Calculated properties

La2Pu2O7 in #227 | DFT-r2SCAN | conduction-band density-of-states effective mass 7.4 m₀ | effective conduction band density of states (300 K) 5.1e+20 per cm³ | gap to the next-higher conduction band in the same spin channel 0.05 eV | energy of the opposite-spin conduction band minimum above the CBM 0.98 eV | hole effective mass 4.7 m₀ | hole DOS effective mass 5.1 m₀